First-principles data

Q: What does r2SCAN ΔSCF on HSE06 geometries give for an In atom (bonded to 5 O at 2.09 to 2.36 Å and 1 H at 2.12 Å; bonded to the added H; 0.4 Å into the amorphous InGaZnO4 from the interface) at an O vacancy with added H (charge +1; 1.0 Å into the amorphous InGaZnO4 from the interface) in a stack of model 2 of the amorphous SiO₂/amorphous InGaZnO₄ heterostructure (remark: atoms' shifts narrowly missed their lab check; one small model of the interface; includes a wider rearrangement of the stack)?
A: The In 3d BE shift vs. the same atom without the defect is 0.80 eV.

Q: What does DFT (r2SCAN) give for an Al interstitial in α-Al₂O₃ (net spin 0 μB at charge +1 and 1 μB at charge 0, in a metastable form at charge +1)?
A: The mass-weighted lattice relaxation ΔQ between the +1 and 0 charge states is 2.83 amu^½ Å and the maximum displacement of any atom between the q = +1 and q = 0 geometries is 0.44 angstrom.